Computed values

NiTiGe (space group Pnma, orthorhombic), (001)-plane biaxial strain: +1.5%, cell clamped out of plane | r²SCAN+rVV10 | E_strain: 7.194 meV atom⁻¹ | mean in-plane stress (negative in compression): 5.460 GPa
zinc(II) sulfide (ZnS) (space group P3m1, trigonal), biaxial ε∥ = +0.8%, (0001) plane | DFT (PBEsol) | E_strain: 1.203 meV atom⁻¹ | mean in-plane stress (negative in compression): 1.242 GPa
wurtzite ZnO (space group P63mc), +4.5% shear strain between [0001] and [11-20] | Tersoff (force field) | E_strain: 3.051 meV atom⁻¹ | τ_shear: 1.711 GPa
MgHg4STe4 (space group I-4m2), +1.5% biaxial strain in the (001) plane | DFT (PBEsol) | E_strain: 1.686 meV atom⁻¹ | mean in-plane stress (negative in compression): 0.547 GPa
PdNb2 (space group I4/mcm, tetragonal), biaxial ε∥ = -2.4%, (001) plane | MACE-MPA-0 (machine-learned potential) | E_strain: 20.41 meV atom⁻¹ | mean in-plane stress (negative in compression): -7.737 GPa
Mg4RbP2As (space group P4/mmm, tetragonal), +2.4% axial strain in the [100] direction | r2SCAN meta-GGA | E_strain: 3.914 meV atom⁻¹ | uniaxial stress σ (positive in tension): 2.069 GPa
B3 beryllium sulphide, biaxial ε∥ = -2%, (111) plane | r²SCAN+D3(BJ) | E_strain: 9.741 meV atom⁻¹ | mean in-plane stress (negative in compression): -5.316 GPa
ZrGe2O6 (space group P-31m, trigonal), sheared by +2.25% between the [11-20] and [0001] axes | r2SCAN meta-GGA | E_strain: 2.481 meV atom⁻¹ | τ_shear: 3.392 GPa
FeMnNb4Ta4 (space group Cmmm, orthorhombic), +0.8% axial strain in the [010] direction | DFT (PBEsol) (remark: doubtful) | E_strain: 0.868 meV atom⁻¹
Zn3Cd2S3Se2 (space group Imm2, orthorhombic), (010)-plane biaxial strain: +3%, cell clamped out of plane | MACE-MPA-0+D3(BJ) (machine-learned potential) | E_strain: 17.61 meV atom⁻¹ | mean in-plane stress (negative in compression): 3.813 GPa
SnGe4Se4Te (space group R3m, rhombohedral), (0001)-plane biaxial strain: +1.5%, cell clamped out of plane | DFT (PBEsol) | E_strain: 4.168 meV atom⁻¹ | mean in-plane stress (negative in compression): 1.831 GPa
Ag2Cu3Ni (space group P-3m1, trigonal), +2% axial strain in the [0001] direction | EAM (force field) | E_strain: 2.487 meV atom⁻¹ | uniaxial stress σ (positive in tension): 2.876 GPa
InCu4Mn (space group F-43m, cubic), +1% axial strain in the [110] direction | PET-OMat-S (machine-learned potential) | E_strain: 0.459 meV atom⁻¹ | uniaxial stress σ (positive in tension): 1.036 GPa
Ga2In3P3Sb2 (space group R3m, rhombohedral), +2% axial strain in the [1-100] direction | PBEsol0+SOC | E_strain: 3.553 meV atom⁻¹ | uniaxial stress σ (positive in tension): 1.933 GPa
LiC2HO2 (space group P-1, triclinic), +3% uniaxial deformation along [100], cell otherwise fixed | PET-MAD-S 1.6 (machine-learned potential) | E_strain: 1.443 meV atom⁻¹ | uniaxial stress σ (positive in tension): 1.510 GPa
PtSBr2 (space group P2_1/m, monoclinic), biaxial ε∥ = -1%, (100) plane | DFT-LDA | E_strain: 0.872 meV atom⁻¹ | mean in-plane stress (negative in compression): -0.622 GPa